Computed values

Task: estimate the BLYP result for purple gold (AuAl2).
Answer: density of states within about 0.2 eV of the Fermi energy 0.315 states/eV per atom and average vF 11.09 10⁵ m/s

Task: estimate the rSCAN result for IrTiO3 (space group #161).
Answer: density of states within about 0.2 eV of the Fermi energy 0.908 states/eV per atom

Q: What does r2SCAN+D3(BJ) give for SnCuO2 (space group #99)?
A: The density of states within about 0.2 eV of the Fermi energy is 0.293 states/eV per atom and the average vF is 4.395 10⁵ m/s.

Q: What does DFT (r2SCAN) give for TlAgLu2 (space group #225) (pressurized to 4.5 GPa)?
A: The density of states within about 0.2 eV of the Fermi energy is 0.529 states/eV per atom and the average vF is 3.895 10⁵ m/s.